DFT results

[PBEsol] cesium selenide Cs2Se (Fdd2, orthorhombic), (010)-oriented surface, 14.4 Å thick film: surface energy per unit area = 0.07 J/m²
[r²SCAN] ordered YAs0.2Sb0.8 (100) (I4/mmm, tetragonal), 4.3 Å thick film: E_vac − E_CBM = 3.58 eV
[PBEsol] Cd2SnGeAs4 (I-42m, tetragonal), neutral Cu interstitial (Cu_i), 32-atom supercell, elemental reference states: ΔE_f = 0.71 eV
[r²SCAN] barium aluminum tin oxide Ba3AlSn2O9 (P-3m1, trigonal): electronic DOS in a window of about ±0.4 eV centered on the Fermi energy = 0.593 states/eV per atom
[r²SCAN] La2PdCu3Al4 (P-4m2), Si substituting for Al (site 1 of 3), 1 in 16: electronic DOS in a window of about ±0.4 eV centered on the Fermi energy = 0.590 states/eV per atom
[HSE06] NaHS (R3m, rhombohedral), Te-for-S substitution (Te_S), substitution level 1/12 (remark: doubtful: it includes the strain energy of another functional's geometry): substitutional energy = 1.14 eV
[mBJ] SnP2O6F2 (P-3, trigonal), Si-for-P substitution (Si_P), substitution level 1/6: total spin magnetic moment of the cell = 1 μ_B, largest local spin magnetic moment μ_spin = 0.340 μ_B
[vdW-DF3-opt1] niobium nickel germanide NbNiGe (Pnma, orthorhombic), (100)-oriented surface, 12.5 Å thick film: calculated band-gap energy = 0.00 eV
[LDA] rubidium gold zinc sulfide RbAuZnS2 (Cmme, orthorhombic), neutral Au-on-S antisite defect (Au_S), cell size N_atoms = 30: calculated widest DOS gap near the Fermi level E_F = 0.837 eV, calculated ε(lowest unoccupied) − ε(highest occupied) = 0.000 eV
[BEEF-vdW] tetragonal spinel CuRh2O4, S-for-O substitution (S_O), substitution level 1/16 (remark: doubtful: it includes the strain energy of another functional's geometry): substitutional energy = 1.02 eV
[PBEsol] Mn-Co-Ga-Al compound Mn4Co8Ga3Al (R-3m, rhombohedral), Li-for-Ga substitution (Li_Ga) (site 2 of 2), substitution level 1/9: lattice parameter a = 3.973 Å, cell length c = 38.93 Å, ⟨d⟩ from the doped site to its 8 NNs = 2.408 Å, ΔV_atom/V_atom = -0.648 %
[r²SCAN] Li2SrGeS4 (I-42m), (100) surface, 6.5 Å film: E_vac − E_CBM = 3.61 eV